Simulation summary

At the r2SCAN with a full core hole level, an O atom (neighbours Zn at 1.90 Å (which has 4 O), In at 2.03 Å (6 O), In at 2.05 Å (6 O)) in amorphous In-Ga-Zn oxide (In:Ga:Zn = 3:1:2) (defect-free, quenched sample 4, rearranged to a lower form, 1 eV broadening, energy scale calibrated to ZnO's measured peak) (remark: not checked against measurements; a learned potential made the glass) shows a peak cross-section of the O K-edge absorption (1st of 2 peaks) of 0.98 Mb and a peak cross-section of the O K-edge absorption (2nd of 2 peaks) of 0.88 Mb.
At the r2SCAN with a full core hole level, an O atom (neighbours Zn at 1.99 Å (which has 4 O), Zn at 2.05 Å (4 O), In at 2.12 Å (5 O), In at 2.20 Å (6 O)) in a-In–Ga–Zn–O with cation ratio In:Ga:Zn = 5:1:6 (no defects, quench #1, broadening = 1 eV, energy calibrated to expt. ZnO peak) (remark: not checked against measurements; a learned potential made the glass) shows a peak cross-section of the O K-edge absorption (1st of 2 peaks) of 1.19 Mb and a peak cross-section of the O K-edge absorption (2nd of 2 peaks) of 0.76 Mb.
According to r2SCAN with half a core hole, an O atom (neighbours Ga at 1.82 Å (which has 4 O), Zn at 1.89 Å (3 O), In at 2.11 Å (6 O)) in a-In–Ga–Zn–O with cation ratio In:Ga:Zn = 1:1:2 (no defects, quench #4, broadening = 1 eV, energy calibrated to expt. ZnO peak) (remark: not checked against measurements; a learned potential made the glass) has a peak cross-section of the O K-edge absorption (1st of 3 peaks) of 0.90 Mb, a peak cross-section of the O K-edge absorption (2nd of 3 peaks) of 0.87 Mb and a peak cross-section of the O K-edge absorption (3rd of 3 peaks) of 0.95 Mb.
According to r2SCAN with half a core hole, an O atom (of a hydroxyl; neighbours In at 2.18 Å (which has 5 O), In at 2.25 Å (5 O), In at 2.29 Å (6 O); H at 1.007 Å; 1.01 Å from the defect) at interstitial H (charge +1; as a hydroxyl; nearest metals In at 2.5 Å, In at 2.7 Å, In at 2.7 Å, Ga at 2.8 Å and Ga at 2.9 Å) in indium gallium oxide (amorphous, 3 In per 1 Ga) (convolved with a 1 eV broadening function, energies calibrated on the observed peak of ZnO) (remark: not checked against measurements; a learned potential made the glass; includes a lasting rearrangement of the glass) has a peak cross-section of the O K-edge absorption (1st of 3 peaks) of 1.03 Mb, a peak cross-section of the O K-edge absorption (2nd of 3 peaks) of 1.37 Mb and a peak cross-section of the O K-edge absorption (3rd of 3 peaks) of 0.46 Mb.